According to PBEsol, a Zr5CN4(100) slab (C2/m, #12) (film 4.7 angstroms in thickness) has an E_surf of 3.0 J/m².

At the EAM (force field) level, a TiAl4(11-20) slab (R-3m, #166) (film 5.9 angstroms in thickness) shows an E_surf of 1.0 J/m².

According to PBE+D3, an Al6As5P(010) slab (Cm, #8) (film 12.1 angstroms in thickness) (remark: doubtful: it includes the strain energy of another functional's geometry) has an E_surf of 0.9 J/m².

At the r2SCAN level, a (010)-oriented surface of thorium titanate (ThTi2O6) (C2/m, #12) (film 5.7 angstroms in thickness) shows an E_surf of 1.1 J/m².

According to PBEsol, a TiGeSi(001) slab (C2/c, #15) (film 4.3 angstroms in thickness) has an E_surf of 1.8 J/m².

At the PBE level, the (11-20) surface of NaSn2As2 (R-3m) (4.1 Å film) shows an E_surf of 0.5 J/m².

According to PBEsol, the (010) surface of In3Ga3Sb2As4 (Cm) (6.4 Å film) has an E_surf of 0.6 J/m².

At the PBEsol level, a (100)-oriented surface of titanium monosilicide (TiSi) (Cmmm, #65) (film 5.4 angstroms in thickness) shows an E_surf of 1.8 J/m².

At the RPBE level, the (010) surface of ZrTaMo (Cmmm) (20.8 Å film) (remark: doubtful: it includes the strain energy of another functional's geometry) shows an E_surf of 1.7 J/m².

According to PET-MAD-S 1.6+D3(BJ) (machine-learned potential), an ordered Cd0.5Zn0.5S(11-20) slab (R3m, #160) (film 9.9 angstroms in thickness) has an E_surf of 0.6 J/m².

At the PBE level, a monoclinic GaAlO3(001) slab (C2/m, #12) (film 16.7 angstroms in thickness) (remark: doubtful: it includes the strain energy of another functional's geometry) shows an E_surf of 1.2 J/m².

According to non-SCC DFTB (tight binding), a (11-20)-oriented surface of silicon dicarbide (SiC2) (P-3m1, #164) (film 8.7 angstroms in thickness) has an E_surf of 1.8 J/m².

At the MACE-MPA-0 (machine-learned potential) level, a TaWGe2Si2(100) slab (C2/m, #12) (film 16.4 angstroms in thickness) shows an E_surf of 1.5 J/m².

According to PET-OMAD-S (machine-learned potential), a PtCoOSe(11-20) slab (R3m, #160) (film 7.9 angstroms in thickness) has an E_surf of 0.7 J/m².

According to rigid-ion Morse (force field), the (100) surface of SnGeO4 (Pmn21) (9.3 Å film) has an E_surf of 2.2 J/m².

According to PBE, a Li4Cu2AgAl(11-20) slab (R-3m, #166) (film 10.6 angstroms in thickness) (remark: doubtful: it includes the strain energy of another functional's geometry) has an E_surf of 0.7 J/m².

At the PBEsol level, the (110) surface of Mg4ZnO5 (C2/m) (5.6 Å film) shows an E_surf of 2.4 J/m².

At the PBEsol level, the (100) surface of ZrTiSi2 (Pmn21) (5.6 Å film) shows an E_surf of 2.1 J/m².

At the PBE level, the (010) surface of Sc2In2AlN5 (Imm2) (6.8 Å film) shows an E_surf of 0.9 J/m².

At the PET-MAD-S 1.6 (machine-learned potential) level, an ordered NbAs0.5P0.5(010) slab (Pc, #7) (film 9.6 angstroms in thickness) shows an E_surf of 1.9 J/m².

According to PBE, a Fe4Ni(010) slab (Fmmm, #69) (film 8.0 angstroms in thickness) has an E_surf of 2.2 J/m².

According to PBE, a rutile vanadium dioxide(001) slab (film 5.6 angstroms in thickness) (remark: doubtful: it includes the strain energy of another functional's geometry) has an E_surf of 0.9 J/m².

At the PBEsol level, the (11-20) surface of NaNbSe2 (P63/mmc) (5.3 Å film) shows an E_surf of 0.9 J/m².

According to MACE-MPA-0 (machine-learned potential), a TaSiC2(10-10) slab (P6_3mc, #186) (film 8.4 angstroms in thickness) has an E_surf of 1.5 J/m².